GaAlPSb (space group I212121) by r2SCAN+SOC => direction-averaged hole mass m_h (harmonic mean) 0.186 m_0
Be2TeO (space group Cmmm) by r²SCAN => direction-averaged hole mass m_h (harmonic mean) 0.318 m_0, median energy of optical transitions 6.264 eV
InGa4Sb2P3 (space group Cm) by r2SCAN+D3(BJ)-ATM => direction-averaged hole mass m_h (harmonic mean) 0.142 m_0, formation energy referenced to the Imm2 phases of InGa4Sb5 and InGa4P5 44.51 meV atom⁻¹
NaCaLuH6 (space group P-6) by PBEsol => direction-averaged hole mass m_h (harmonic mean) 1.413 m_0, Hill shear modulus 39.46 GPa, VRH-averaged elastic modulus E 94.68 GPa, elastic stiffness coefficient c11 96.32 GPa, elastic stiffness coefficient c12 26.88 GPa
Rb2NaAgTiSe4 (space group C222) by optB88-vdW => direction-averaged hole mass m_h (harmonic mean) 0.903 m_0
Al3As3Si3SeS2 (space group P31m) by PBEsol+D3(BJ) => direction-averaged hole mass m_h (harmonic mean) 0.307 m_0, Hill shear modulus 24.95 GPa, VRH-averaged elastic modulus E 62.40 GPa, ω_max(Γ) of the simulation cell 507.3 cm^-1, Poisson's ratio ν_H in the Hill approximation 0.250
LiBaScAs2 (space group I-4m2) by TASK => direction-averaged hole mass m_h (harmonic mean) 0.704 m_0
BaSr4N2O2 (space group C2/m) by PBEsol (remark: doubtful) => direction-averaged hole mass m_h (harmonic mean) 1.845 m_0
Mg2Zn3HgO6 (space group C2) by PBEsol => direction-averaged hole mass m_h (harmonic mean) 1.051 m_0, ω_max(Γ) of the simulation cell 524.2 cm^-1
RbLi2VO4 (space group I-42m) by PBEsol => direction-averaged hole mass m_h (harmonic mean) 1.936 m_0, Hill shear modulus 23.15 GPa, VRH-averaged elastic modulus E 60.84 GPa, elastic stiffness coefficient c11 92.22 GPa, elastic stiffness coefficient c12 57.73 GPa
Rb2ScCl5 (space group P4/mmm) by SCAN+rVV10 (remark: doubtful) => direction-averaged hole mass m_h (harmonic mean) 1.451 m_0
GaAl4N2P3 (space group I-4m2) by HISS+SOC (remark: doubtful) => direction-averaged hole mass m_h (harmonic mean) 0.426 m_0
Sr3ZnO4 (space group Cmmm) by rMGGAC => direction-averaged hole mass m_h (harmonic mean) 0.971 m_0
ScGa2AlN4 (space group Amm2) by r²SCAN => direction-averaged hole mass m_h (harmonic mean) 1.635 m_0
LiInZrSe3 (space group P2_1/m) by optB88-vdW => direction-averaged hole mass m_h (harmonic mean) 0.516 m_0
ordered Rb1.5K0.5S (space group P-4m2) by PBEsol+D3 => direction-averaged hole mass m_h (harmonic mean) 2.381 m_0
CdZn5STe3Se2 (space group Cm) by PBEsol => direction-averaged hole mass m_h (harmonic mean) 0.241 m_0, Hill shear modulus 23.40 GPa, VRH-averaged elastic modulus E 61.48 GPa, ω_max(Γ) of the simulation cell 301.4 cm^-1, formation energy referenced to the Cm phases of CdZn5SSe5 and CdZn5STe5 12.93 meV atom⁻¹, Poisson's ratio ν_H in the Hill approximation 0.314
ScPdAs (space group F-43m) by WC => direction-averaged hole mass m_h (harmonic mean) 0.209 m_0, Hill shear modulus 42.59 GPa, VRH-averaged elastic modulus E 114.2 GPa, elastic stiffness coefficient c11 154.3 GPa, elastic stiffness coefficient c12 102.5 GPa
Ba2MgSe3 (space group Immm) by PBEsol => direction-averaged hole mass m_h (harmonic mean) 0.464 m_0, Hill shear modulus 20.07 GPa, VRH-averaged elastic modulus E 52.16 GPa, median energy of optical transitions 5.230 eV, Poisson's ratio ν_H in the Hill approximation 0.299
Cs3KAu2AsP (space group Pm) by HSE06 => direction-averaged hole mass m_h (harmonic mean) 1.263 m_0, formation energy referenced to the Pm phases of Cs3KAu2P2 and Cs3KAu2As2 2.709 meV atom⁻¹
Ba2AlNbO6 (barium aluminum niobate) (space group Fm-3m) by r²SCAN (remark: doubtful) => direction-averaged hole mass m_h (harmonic mean) 1.237 m_0
NaLiTe (space group P4/nmm) by PBEsol+D3(BJ) => direction-averaged hole mass m_h (harmonic mean) 0.442 m_0
Tl2MgF4 (space group I4/mmm) by EV93 => direction-averaged hole mass m_h (harmonic mean) 1.012 m_0
Li4AuBr5 (space group R3m) by vdW-DF-cx => direction-averaged hole mass m_h (harmonic mean) 1.174 m_0
Sc2Al3AgSe8 (space group Imm2) by LDA (remark: doubtful: the gap is so narrow that the bands may be inverted) => direction-averaged hole mass m_h (harmonic mean) 0.369 m_0
Au2Al2SeS3 (space group Cm) by TASK (remark: doubtful) => direction-averaged hole mass m_h (harmonic mean) 0.605 m_0
BeZnCd2SeTe3 (space group Amm2) by HISS+SOC => direction-averaged hole mass m_h (harmonic mean) 0.249 m_0, Hill shear modulus 23.42 GPa, VRH-averaged elastic modulus E 61.11 GPa, ω_max(Γ) of the simulation cell 450.4 cm^-1, formation energy referenced to the Amm2 phases of Be2Cd2SeTe3 and Zn2Cd2SeTe3 -9.672 meV atom⁻¹, Poisson's ratio ν_H in the Hill approximation 0.305
NaInS2 (space group P-3m1) by LDA => direction-averaged hole mass m_h (harmonic mean) 0.677 m_0
MgHg2Pb2S5 (space group Imm2) by PBEsol => direction-averaged hole mass m_h (harmonic mean) 0.880 m_0
MgGeN2 (magnesium germanium nitride) (space group R-3m) by mBJ => direction-averaged hole mass m_h (harmonic mean) 0.752 m_0
Pb2Sn2SeTe3 (space group R-3m) by HSE06 (remark: doubtful) => direction-averaged hole mass m_h (harmonic mean) 0.081 m_0
LiRbNa2S2 (space group P4mm) by PBEsol => direction-averaged hole mass m_h (harmonic mean) 0.867 m_0